{"compound": "cubic Cs2CaMnF6", "space_group": "Fm-3m, #225", "system": "Va_Cs⁰ center, 30-atom cell", "method": "DD-PBE0", "cell spin magnetic moment [μB]": 14, "largest on-site spin moment [μB]": 4.519}
{"compound": "monoclinic YScN2", "space_group": "C2, #5", "system": "Va_Sc⁰ center (site 3 of 3), 36-atom cell", "method": "CAM-B3LYP", "remark": "doubtful", "cell spin magnetic moment [μB]": 3}